First-principles data

Q: What does r2SCAN-D4//ωB97X-D3(BJ) give for gaseous WF2(OH) (name: difluoro(hydroxo)tungsten) (remark: not checked against measurements; a ground state's spin is unsure)?
A: The vertical ionization potential is 8.37 eV, the first adiabatic ionization energy is 7.54 eV, the vertical first electron affinity is 0.92 eV and the EA (adiabatic) is 0.99 eV.

Task: estimate the HSE06 on r2SCAN geometries result for an O atom (bonded to 2 In, 1 Ga and 1 Zn; 3.09 Å from the defect) at an O vacancy holding two H (charge 0; as two H on metals; the missing O was bonded to 2 In and 2 Zn; nearest metals Zn at 2.1 Å, Zn at 2.2 Å, In at 2.2 Å, In at 2.5 Å and Zn at 3.5 Å) in amorphous In-Ga-Zn oxide (In:Ga:Zn = 1:1:2) (remark: such values missed their lab check; a learned potential made the glass).
Answer: C_Q(¹⁷O) 3.70 MHz